DFT results

crystal, space group, theory, remark, Ru3As2–Os3As2 mixing energy (P-3m1 endmembers as reference) [meV/atom]
rhombohedral Os5Ru4As6, "R3, #146", HSE06, doubtful: it includes the strain energy of another functional's geometry, -0.664
rhombohedral OsRu8As6, "R-3, #148", r2SCAN+SOC, doubtful: it includes the strain energy of another functional's geometry, -0.268